a-SiO2 with a surface OH coverage of 4.1 per nm², tetrakis(dimethylamido)titanium adsorbed, 1.45 nm² periodic slab, gas held at 10 Pa | transition-state theory on ωB97M-V//r2SCAN+rVV10 (remark: not checked against measurements; one patch of a glass that a learned potential made; the slab has a lower form) | log10 θeq of the intact molecule at 250 °C, neglecting reactions -5.4
dissociative electron attachment to gas-phase CCl2 yielding CCl⁻ + Cl | CCSD(T)//ωB97X-D3(BJ) (remark: not checked against measurements) | thermochemical reaction threshold ΔE(0 K) 2.10 eV
H interstitial in low-density amorphous InGaZnO4 (5.53 g/cm³), charge state +1, H forms a hydroxyl on an O with two Ga neighbours (1.86, 1.90 Å), nearest other O 1.51 Å from H | r2SCAN (remark: a learned potential made the glass; this method's wavenumbers just missed their lab check) | harmonic wavenumber of the O–H stretching mode 2430 cm^-1 | bond length d(O-H) 1.033 Å | H Bader charge 0.63 e
a-Ta2O5 with a surface OH coverage of 4.7 per nm², reaction O-H* + MoO2Cl2 → O-MoO2Cl* + HCl at a full inhibitor layer of butanethiol (bound by BuSH + OH* → C4H9S* + H2O; 3.1 per nm²), less one molecule per cell,, surface cell area 1.27 nm² | r2SCAN+rVV10 (remark: not checked against measurements; an unconfirmed saddle; one patch of a glass that a learned potential made; the slab has a lower form) | apparent barrier (transition state vs. separated reactants) -0.39 eV | Ea from the adsorbed state 0.59 eV | ΔETS, inhibited minus uninhibited surface, each at its best site 0.86 eV
Fe diffusion along the Σ5 (310)[001] symmetric tilt grain boundary in fcc Cu | r2SCAN (remark: this method missed its lab check) | activation energy for diffusion along [001] (including any defect formation energy) 1.02 eV | activation energy for diffusion along [1-30] (including any defect formation energy) 1.26 eV | activation energy difference relative to bulk diffusion, along the easiest direction -0.92 eV | effective boundary activation energy with segregation, Qgb + E_seg, minus the bulk activation energy (lowest-Q direction) -1.19 eV
amorphous In-Ga-Zn-O (In:Ga:Zn = 10:1:1), Ga atom (bonded to 5 O at 1.85 to 2.09 Å), defect-free, melt-quenched sample 4 | r2SCAN with semicore states (remark: such values missed their lab check; a learned potential made the glass) | ⁷¹Ga quadrupolar coupling constant C_Q 11.7 MHz
reaction RhCp(CO)2* + O* → RhCp(CO)* + CO2* on Rh(111) precovered with 10.2 O per nm², supercell area of 1.57 nm² | harmonic transition-state theory on r2SCAN+rVV10//rev-vdW-DF2 (remark: the same calculation in rev-vdW-DF2 missed its lab check on clean surfaces' barriers; the slab's lower magnetic state isn't used; may be too fast, as any rise to the separated fragments isn't counted) | log10 k_fwd (s⁻¹ per site, unit coverages) at 200 °C 0.0 | log10 k_fwd (s⁻¹ per site, unit coverages) at 300 °C 2.2 | log10 k_fwd (s⁻¹ per site, unit coverages) at 400 °C 3.8
aqueous-phase reaction between SiF3(NH2) and H3PO4 giving SiF3(OP(O)(OH)2) and NH3, pure water as a continuum only, non-dissociated solutes at 1 mol/L | r2SCAN-D4/SMD//B3LYP-D4 (remark: checked against only a few measurements) | reaction Gibbs energy ΔrG at 25 °C -9.7 kJ mol⁻¹
0.25 ML O(hcp)/Ru(0001)-(2×2), C atom (in C8H13Pt; bonded to H, 2 C and Pt; one of 4 alike) of the adsorbed product of the step Pt(MeCp)Me3 → Pt(MeCp)Me2* + Me*, surface coverage 0.99 nm⁻² | r2SCAN+rVV10 (remark: the product may have lower forms) | C–H bond length 1.08 Å | minimum C–C bond length 1.42 Å | upper end of the C–C bond-length range 1.43 Å | C–Pt bond length 2.36 Å | Δz above the uppermost heavy atom of the adsorbate-free surface 2.3 Å
NO adsorbed on bare C54-TiSi2(001), coverage 0.64 per nm², intact | rev-vdW-DF2 (remark: the thin slab distorts; the surface is metastable, as it has a lower form; at best metastable, as a reacted form is lower in r2SCAN+rVV10) | min. d(O–Ti), adsorbate O to surface Ti 1.94 Å
monoclinic HfO2 in P21/c, Mn on Hf's site, charge -1, spin 2, about C1 symmetry, nucleus: O with 3 Hf at 2.08 to 2.18 Å and 1 Mn at 2.26 Å, 2.26 Å from the atom with the most spin | HSE06 | ¹⁷O isotropic hyperfine coupling constant -10.8 MHz | ¹⁷O dipolar hyperfine coupling T (A∥ = a_iso + 2T) -1.86 MHz | ¹⁷O NQCC -0.80 MHz | ηQ 0.24 | atomic spin population (Voronoi partitioning) 0.047 electrons | l = 0 projected spin population in the atom's PAW sphere 0.005 electrons
reaction MoH(EtCp)2* → Mo(EtCp)2* + H* on Mo(110) | rev-vdW-DF2 (remark: this method puts whole depositions too far uphill) | ΔE_rxn (species adsorbed separately) -0.23 eV
half-Heusler PdMgSb, r2SCAN-optimized geometry | r2SCAN + Boltzmann transport with a constant mean free path (remark: not checked against measurements) | relative resistivity change in a transverse magnetic field (orbital effect, averaged over three axes, B times mean free path of 100 T nm) 0.72 % | relative resistivity change in a transverse magnetic field (orbital effect, averaged over three axes, B times mean free path of 1000 T nm) 20 % | longitudinal orbital MR (three-axis average, field × mean free path = 100 T nm) 0.83 % | longitudinal orbital MR (three-axis average, field × mean free path = 1000 T nm) 19 %
AlH2[MeC(NMe)2] on RhAl(110) with Al/Rh termination, Me-amd: N,N'-dimethylacetamidinate | detailed balance with unit sticking on r2SCAN+rVV10//rev-vdW-DF2 (remark: the same calculation in rev-vdW-DF2 missed its lab check on binding energies) | log10(kd/s⁻¹) for desorption at 200 °C -23.3 | log10(kd/s⁻¹) for desorption at 300 °C -16.3 | log10(kd/s⁻¹) for desorption at 400 °C -11.3
diamond cubic Si in No. 227, substitutional Ta impurity, charge 0, spin 1/2, about D2d symmetry, nucleus: Si with 4 Si at 2.35 to 2.36 Å, 3.88 Å from the atom with the most spin, mean of 4 alike | DD-PBE0 on HSE06 geometries | atomic spin population (Voronoi partitioning) 0.001 electrons
gas-phase reaction BiH2(iBu) → BiH + isobutane | CCSD(T)//PBE0-D3(BJ) (remark: not checked against measurements; the products need a change of spin) | Δ‡H at 298 K (one step) 142.1 kJ mol⁻¹
single gas-phase pair of neutral Mg and Os atoms, spin treatment: unrestricted, state: lowest found | scalar-relativistic r2SCAN | S² expectation value at an internuclear distance of 0.25 Å 0.00 | S² expectation value at an internuclear distance of 0.3 Å 0.00 | S² expectation value at an internuclear distance of 0.35 Å 0.00 | S² expectation value at an internuclear distance of 0.4 Å 0.00 | S² expectation value at an internuclear distance of 0.45 Å 0.00 | S² expectation value at an internuclear distance of 0.5 Å 0.00
SiMe2Cl2 adsorbed on bare Ir(111), adsorbed without dissociation, 0.98/nm² | r2SCAN+rVV10 (remark: at best metastable, as a reacted form is lower in r2SCAN+rVV10) | deformation energy of the surface 0.04 eV | E_def(adsorbate) 0.06 eV | interaction energy of the deformed adsorbate and surface -0.80 eV | nonlocal correlation contribution to the adsorption energy (dispersion) -0.50 eV
amorphous In-Ga-Zn oxide (In:Ga:Zn = 5:1:3), In atom (neighbours O at 2.07, 2.18, 2.19, 2.29 and 2.47 Å; H at 1.83 Å; nearest metal Zn at 2.86 Å; 1.83 Å from the defect) at interstitial H (charge -1; as H on metal; nearest metals In at 1.8 Å, Zn at 1.9 Å, In at 2.3 Å, Ga at 2.5 Å and Zn at 3.4 Å) | LAK on r2SCAN geometries (remark: such values missed their lab check, which had only other elements; a learned potential made the glass; usually not the lowest form at this charge) | quadrupole coupling constant C_Q of ¹¹⁵In -290 MHz | asymmetry parameter η of the electric field gradient tensor 0.01
zinc blende AlN with Ca on 4.17% of the cation sites and V on 2.08% of the cation sites, stress-free, one quasi-random Al45Ca2VN48 cell | r2SCAN+rVV10 | average Bader charge of Al 2.49 e | average Bader charge of V 2.00 e | average Bader charge of Ca 1.40 e | average Bader charge of N -2.43 e
Ti in No. 194, shear displacement of 1/3[-12-10] across the (10-10) slip plane | LDA on r2SCAN geometries (remark: not checked against measurements) | γus (normal relaxation only) 234 mJ/m²
tetragonal (P4mm) KNbO3(001) sandwiched between short-circuited Al(001) electrodes, 17 cation planes thick, ending in NbO2, fcc Al strained to fit the film, abrupt single-domain model, planes counted from the interface that the polarization points away from | r2SCAN+rVV10 (remark: not checked against measurements) | out-of-plane polar cation–anion displacement in cation layer 13 0.12 Å | out-of-plane polar cation–anion displacement in cation layer 14 0.07 Å | out-of-plane polar cation–anion displacement in cation layer 15 0.07 Å | out-of-plane polar cation–anion displacement in cation layer 16 0.02 Å | out-of-plane polar cation–anion displacement in cation layer 17 -0.02 Å
BO on Al-terminated θ-CuAl2(001) | RPBE//rev-vdW-DF2 (remark: the same calculation in rev-vdW-DF2 missed its lab check) | formation energy (gas-phase references: BH3, H2O, H2) -1.34 eV
(001)-oriented polar orthorhombic Hf0.5Zr0.5O2 (space group Pca2_1) between short-circuited (110)-oriented rhodium electrodes, single-domain ordered-alloy film of 8 cation layers, abrupt interfaces, fcc-Rh coherently strained to the film, cubic fluorite as the polarization reference | TASK on r2SCAN+rVV10 geometries (remark: the same calculation in r2SCAN+rVV10 missed its lab check; includes any change in the interface's bonding) | switching-induced shift of the electron injection barrier (P away from minus toward the electrode) -0.14 eV